First-principles data

crystal; symmetry; system; theory; remark; ⁵³Cr isotropic hyperfine parameter a [MHz]; ⁵³Cr dipolar hyperfine coupling A_dip (A∥ = A_iso + 2A_dip) [MHz]
diamond cubic Si; Fd-3m; B on Si's site next to interstitial Cr, charge +1, spin 2, about Cs symmetry, nucleus: Cr with 1 B at 2.23 Å and 9 Si at 2.47 to 2.82 Å, part of the defect and with the most spin; HSE06; "transition-metal guests' couplings missed their lab check; the orbital term is left out, and may be large"; 17.7; 3.96
α-quartz SiO2; -; Si-site Cr, charge 0, spin 1, about C2 symmetry, nucleus: Cr with 4 O at 1.74 Å, part of the defect and with the most spin; PBEsol on HSE06 geometries; "transition-metal guests' couplings missed their lab check; the orbital term is left out, and may be large"; 24.6; -0.42
wurtzite GaN; P63mc; Ga-site Cr, charge +1, spin 1, about C3v symmetry, nucleus: Cr with 4 N at 1.87 to 1.88 Å, part of the defect and with the most spin; HSE06; "transition-metal guests' couplings missed their lab check; the orbital term is left out, and may be large"; 18.6; -1.06
baddeleyite-type HfO2; -; Hf-site Cr, charge 0, spin 1, about C1 symmetry, nucleus: Cr with 6 O at 1.80 to 2.28 Å, part of the defect and with the most spin; PBEsol on HSE06 geometries; "transition-metal guests' couplings missed their lab check; the orbital term is left out, and may be large"; 27.5; -12.0